Mo at the Σ9 (221)[1-10] symmetric tilt grain boundary in fcc Rh, most stable site, one solute atom per 0.87 nm² | r2SCAN meta-GGA | distance from the Mo solute to the nearest Rh atom 2.62 Å | net Bader charge of the Mo solute 1.10 e | atomic volume of the Mo solute (Voronoi) 13.5 Å3